According to PBEsol on r2SCAN geometries, nickel diffusion by exchange with a vacancy in IrSi [Pnma, No. 62] (at an Ir lattice site with a paired Ir vacancy, cell axes ordered b < a < c) (remark: not checked against measurements) has a binding energy of the solute–vacancy pair (positive values mean binding) of 0.03 eV.
At the optB86b-vdW on r2SCAN geometries level, lithium diffusion by exchange with a vacancy in Ni2Al3 [P-3m1, No. 164] (on the Ni sublattice, in a pair with one Ni vacancy) (remark: not checked against measurements) shows a binding energy of the solute–vacancy pair (positive values mean binding) of 0.07 eV.
According to optB86b-vdW on r2SCAN geometries, lanthanum diffusion by exchange with a vacancy in Ti2N [P4_2/mnm, No. 136] (on the Ti sublattice, in a pair with one Ti vacancy) (remark: not checked against measurements; the host rearranges differently round the pair and the lone vacancy) has a binding energy of the solute–vacancy pair (positive values mean binding) of 1.95 eV.
At the RPBE on r2SCAN geometries level, gold diffusion by exchange with a vacancy in MoC [P-6m2, No. 187] (on the Mo sublattice, in a pair with one Mo vacancy) (remark: not checked against measurements) shows a binding energy of the solute–vacancy pair (positive values mean binding) of 1.10 eV.
According to RPBE on r2SCAN geometries, titanium diffusion by exchange with a vacancy in HfC [Fm-3m, No. 225] (on the Hf sublattice, in a pair with one Hf vacancy) (remark: not checked against measurements) has a binding energy of the solute–vacancy pair (positive values mean binding) of 0.59 eV.
According to PBEsol on r2SCAN geometries, ruthenium diffusion by exchange with a vacancy in Ni3Si [Pm-3m, No. 221] (on the Ni sublattice, in a pair with one Ni vacancy) (remark: not checked against measurements) has a binding energy of the solute–vacancy pair (positive values mean binding) of 0.13 eV.
At the PBEsol on r2SCAN geometries level, Sc migration by the vacancy mechanism in RuAl [Pm-3m] (starting from Sc on Ru's site and a vacancy of Ru, whose lowest pair has Sc moved to Al's site) (remark: not checked against measurements; the host rearranges differently round the pair and the lone vacancy) shows a binding energy of the solute–vacancy pair (positive values mean binding) of 0.15 eV.
At the RPBE on r2SCAN geometries level, palladium diffusion by exchange with a vacancy in WC [P-6m2, No. 187] (on the C sublattice, in a pair with one C vacancy) (remark: not checked against measurements; the host rearranges differently round the pair and the lone vacancy) shows a binding energy of the solute–vacancy pair (positive values mean binding) of 0.73 eV.